{"formula": "AlN", "case": "Va_N–B_Al pair, charge 0, spin 1/2, about Cs symmetry, nucleus: Al with 3 N at 1.90 to 1.92 Å, 3.34 Å from the atom with the most spin, mean of 2 alike", "xc": "r²SCAN on HSE06 geometries", "quadrupole coupling constant CQ(²⁷Al) [MHz]": 5.37, "net unpaired spin inside the atomic Voronoi polyhedron [electrons]": 0.046}
{"formula": "alpha-Al₂O₃", "case": "Si_Al–N_O pair, charge -1, spin 1/2, about C1 symmetry, nucleus: Al with 6 O at 1.84 to 1.97 Å, 3.34 Å from the atom with the most spin", "xc": "r²SCAN on HSE06 geometries", "remark": "this charge is never the stable one", "quadrupole coupling constant CQ(²⁷Al) [MHz]": 2.18, "net unpaired spin inside the atomic Voronoi polyhedron [electrons]": 0.006}